PET-OMAD-S (machine-learned potential) predicts that orthorhombic ordered Cd0.25Hg0.25Zn0.5S [No. 42] has an energy per atom referenced to the I-4 atomic arrangement of 9.963 meV atom⁻¹.